First-principles data

Calculations on gaseous Hf(OiPr)4⁺ (doublet, cation of: tetraisopropoxohafnium) with ωB97X-D3(BJ) yield a minimum center–ligand bond length r(Hf–O) of 1.889 Å, a longest center-to-ligand Hf–O distance of 2.193 Å, a smallest O–Hf–O bond angle of 103 deg and a θ_max(O–Hf–O) of 114 deg.
With r²SCAN-D4//ωB97X-D3(BJ), we obtain for the gas-phase ion-pair formation e⁻ + AlMe2(OSiMe3) → AlMe2⁺ + OSiMe3⁻ + e⁻ (remark: not checked against measurements) a thermochemical reaction threshold ΔE(0 K) of 9.09 eV.
Calculations on the reaction 3 NiCp2(g) + 2 SiCl4(g) + 7 H2(g) → Ni3Si2(s) + 6 CpH(g) + 8 HCl(g) with r²SCAN+rVV10//rev-vdW-DF2 (remark: this method missed its lab check, putting depositions too far uphill) yield a reaction energy (electronic) of 2.11 eV, a ΔG at 200 °C with each gas at 1 bar of 0.54 eV, a ΔG at 300 °C with each gas at 1 bar of 0.12 eV and a ΔG at 400 °C with each gas at 1 bar of -0.27 eV.
Calculations on Cu_6 cluster on the clean α-MoO3(010) surface (lowest flat-lying form) with r²SCAN+rVV10 (remark: may include a change of the surface itself) yield a minimum Cu–Cu distance within the cluster of 2.29 Å, a shortest bond length to surface O of 1.83 Å, a total Bader charge of the cluster of 2.21 e, a Σm_Hirshfeld over the cluster atoms (spin only) of 0.0 μ_B and a cluster/support interaction energy with the isolated cluster kept at its adsorbed geometry (positive for attraction) of 7.65 eV.